First-principles data

(Zn, Hf) co-doped layered hexagonal GaN with 16.7% Zn and 16.7% Hf on the cation sites, layers held flat (0 GPa, Ga$_{32}$Zn$_{8}$Hf$_{8}$N$_{48}$ quasirandom supercell, single configuration) was studied in LDA (remark: the same calculation in HSE06 missed its lab check), where its theoretical band gap (counting any defect levels) equals 1.13 eV.